DFT results

an α-In2Se3-type monolayer of Ga2Se3, in a form with sixfold metals and the middle anion centred (AbCaB), on the polar form's lattice by HSE06 on r2SCAN+rVV10 geometries (remark: not checked against measurements) → energy relative to the polar form 515.83 meV per 5-atom cell
single layer of In2S3 adopting an α-In2Se3-type lattice, at +2% biaxial strain, in a form with sixfold metals and the middle anion moved along a lattice vector, on the polar form's lattice by r2SCAN+rVV10 (remark: not checked against measurements) → energy relative to the polar form 31.67 meV per 5-atom cell